Computed values

bare TiN(100), reaction InMe2* → InMe* + Me* (further dissociation; following InMe3 → InMe2* + Me*; the grafted In is bonded to one N of the surface), 1.16 nm² cell by r²SCAN+rVV10 (remark: its electronic state is in doubt; the reference surface relaxed to a lower form) -> Bader charge on the reacting Ti atom in the transition state 1.85 e, Bader charge on the reacting In atom in the transition state 0.56 e, Bader charge on the reacting C atom in the transition state -0.46 e
bare anatase TiO2(101), ligand transfer O* + CF4 → O-CF3* + F*, which hands F to a top Ti atom (originally bonded to 5 O), 1.55 nm² cell by r²SCAN+rVV10 -> Bader charge on the reacting Ti atom in the transition state 2.38 e, Bader charge on the reacting O atom in the transition state -1.05 e, Bader charge on the reacting C atom in the transition state 2.50 e, Bader charge on the reacting F atom in the transition state -0.63 e